Calculations on a neutral In interstitial in delafossite CuInO2 in R-3m (28-atom cell, from the pure elements) with DFT-PBEsol yield an energy of formation of 2.1 eV.